Computed values

rhombohedral Nb3Li3TeO12 (R3, no. 146); r²SCAN; net magnetic moment μ 0.0 μB/atom
Mn6CoOs (Cmmm), (010) surface; r²SCAN; surface energy per unit area 2.2 J/m²
hexagonal VGe2 (P6222, no. 180); r²SCAN; bulk modulus B 145 GPa
monoclinic CdHg2Te3 (Cc, no. 9), temperature: 300, mass of: Cd, mass: 200.6; Boltzmann equation in r²SCAN+rVV10, with Cd's mass set to 200.6; mean fractional linewidth ⟨Γ/ω⟩ at T = 300 K from the phonon BTE (r2SCAN, one element assigned a different mass) 5.80 %; Γ_4ph/Γ_total of heat-carrying phonons at 300 K (r2SCAN, BTE, mass of one element changed) 49.9 %; κ-weighted median phonon MFP at 300 K with mass substitution on one element (Boltzmann transport, r2SCAN meta-GGA) 9.7 nm